Simulation summary

Within LDA, the (105) facet of SrIr2Ge2 (space group I4/mmm) is found to have a WF of 3.64 eV.

Within r2SCAN, the (021) facet of Y2Pd4Zn3 (space group Cmce) is found to have a WF of 4.02 eV.

Within r2SCAN+rVV10, the (104) facet of Sc4AuGa3 (space group P4/mmm) is found to have a WF of 3.92 eV.

The (211) facet of ScTaOs2 (space group Fm-3m) was studied in r2SCAN, where its WF equals 3.74 eV.

Within r2SCAN, the (112) facet of ScReAl (space group Cmcm) is found to have a WF of 3.55 eV.

Within r2SCAN+rVV10, the (100) facet of La5IrAu2 (space group Pbam) is found to have a WF of 2.73 eV.

The (20-1) facet of Bi3TeS6 (space group P21/m) was studied in r2SCAN+rVV10, where its WF equals 5.38 eV.

Within r2SCAN, the (11-2) facet of Ni3ZnB2 (space group C2/m) (no spin) is found to have a WF of 4.87 eV.

The (01-18) facet of ScSnO2 (space group R-3m) was studied in r2SCAN+rVV10, where its WF equals 3.86 eV.

Within r2SCAN, the (111) facet of Pd6CuSb (space group C2/m) is found to have a WF of 4.81 eV.

Within r2SCAN, the (010) facet of Sc5SiSe5 (space group C2/m) is found to have a WF of 3.88 eV.

Within r2SCAN, the (001) surface of Y3Ni2Al9 (space group Immm) (no spin) is found to have a WF of 3.52 eV.